DFT results

1. ZrTa2C3 (Immm), neutral zirconium vacancy (VZr), calculated in a cell of 30 atoms: PBEsol density of states within about 0.4 eV of the Fermi level 0.255 states/eV per atom
2. Zr2Ti4MoN7 (P-1): r2SCAN density of states within about 0.4 eV of the Fermi level 0.433 states/eV per atom
3. Zr6FeAs2 (P-62m): HSE06 density of states within about 0.4 eV of the Fermi level 0.679 states/eV per atom
4. Ga2AlN2P (P6_3mc), carbon atom occupying a phosphorus lattice site (CP), 1 in every 6 substituted: PBEsol density of states within about 0.4 eV of the Fermi level 0.061 states/eV per atom
5. ZnTaF6 (Immm): r2SCAN (remark: doubtful: the average over energy may be far from the value at the Fermi level itself, and can even change the other way) density of states within about 0.4 eV of the Fermi level 1.021 states/eV per atom
6. NbCuSe2 (P63mc), neutral H interstitial, 32-atom cell: rVV10 density of states within about 0.4 eV of the Fermi level 0.264 states/eV per atom
7. TiMo3Te8 (Cm), neutral Mo-on-Te antisite (site 1 of 4), 24-atom cell: LDA density of states within about 0.4 eV of the Fermi level 0.358 states/eV per atom
8. ZrPt5Sb (P4/mmm), scandium atom occupying a zirconium lattice site (ScZr), 1 in every 4 substituted: mBEEF density of states within about 0.4 eV of the Fermi level 0.387 states/eV per atom